DFT (r2SCAN) run on amorphous InGaZnO_x (In/Ga/Zn molar ratio 2/1/2), nearest metal to an H on metal at interstitial H (charge -1) (remark: such values missed their lab check; a learned potential made the glass; some sites include a lasting rearrangement of the glass; most sites probably have a lower form) finished: absolute ⁶⁷Zn C_Q (mean of 16 sites where that metal is Zn) = 19.3 MHz, 16-site minimum of the magnitude of C_Q = eQV_zz/h for Zn-67 where the atom in question is Zn = 5.1 MHz, upper end of the range of ⁶⁷Zn C_Q magnitudes across 16 sites occupied by zinc = 37.5 MHz, standard deviation (1σ) of the magnitude of the ⁶⁷Zn quadrupolar coupling constant C_Q over 16 Zn sites = 8.2 MHz, mean ⁶⁷Zn abs(C_Q), 12 sites bonded to 3 O and 1 H = 17.9 MHz, mean ⁶⁷Zn abs(C_Q), 4 sites bonded to 4 O and 1 H = 23.5 MHz
DFT (r2SCAN) run on amorphous InGaZnO_x (In/Ga/Zn molar ratio 3/2/1), nearest metal to an H on metal at interstitial H (charge -1) (remark: such values missed their lab check; a learned potential made the glass; some sites include a lasting rearrangement of the glass; most sites probably have a lower form) finished: absolute ⁶⁷Zn C_Q (mean of 7 sites where that metal is Zn) = 15.4 MHz, 7-site minimum of the magnitude of C_Q = eQV_zz/h for Zn-67 where the atom in question is Zn = 6.0 MHz, upper end of the range of ⁶⁷Zn C_Q magnitudes across 7 sites occupied by zinc = 25.4 MHz, standard deviation (1σ) of the magnitude of the ⁶⁷Zn quadrupolar coupling constant C_Q over 7 Zn sites = 7.8 MHz, average magnitude of C_Q(⁷¹Ga) over 9 such Ga sites = 21.1 MHz, minimum magnitude of C_Q(⁷¹Ga) over 9 such Ga sites = 12.0 MHz